r²SCAN+rVV10 run on Ag3AsSe4 (space group P-43m), neutral Ag_Se, 32-atom cell, from the pure elements finished: formation enthalpy = 1.06 eV
r²SCAN+rVV10 run on Ti2W2AlC3 (space group P-6m2), Cd substituting for Al (next to 6 Al and 6 W), 25% Cd finished: electronic density of states near the Fermi level (within about 0.4 eV) = 0.448 states/eV per atom
DFT-PBEsol run on BaCaLa (space group P4/nmm) finished: electronic density of states near the Fermi level (within about 0.2 eV) = 1.415 states/eV per atom, c11 = 34.03 GPa, c12 = -0.96 GPa, c13 = 11.72 GPa, c33 = 24.12 GPa, c44 = 12.51 GPa
DFT-HSE06 run on KMgSbBr4Cl2 (space group C2) finished: calculated band gap = 3.89 eV
PBEsol+DMFT run on NbMo3Se4Te4 (space group P3m1), I_Te (site 2 of 4), 25% I finished: largest screened d-shell local moment in the paramagnetic phase = 0.112 Bohr magnetons, instantaneous d-shell moment (maximum over sites) = 1.788 Bohr magnetons
HSE12s run on LaNiCu2(001) slab (space group P-1), 6.0 Å film finished: calculated band gap = 0.00 eV
MACE-MPA-0+D3(BJ) (machine-learned potential) run on Cd2Hg4SeS5 (space group P1) finished: volume per atom = 26.4 Å^3/atom
DFT-r2SCAN run on K3B6O10Cl (space group R3m), neutral Va_B (4-fold site), 60-atom cell finished: net magnetic moment of the simulation cell (spin only) = 3 Bohr magnetons, maximum local spin moment = 0.548 Bohr magnetons